MS-PBEl predicts that IrNi12Ga3 intermetallic (space group P4/mmm, #123) has a magnetic moment per atom of 0.31 μ_B/atom. hybrid DFT (HSE06) predicts that Sn3Pb3Se5Te (space group P3m1, #156) has a computed bandgap of 0.16 eV.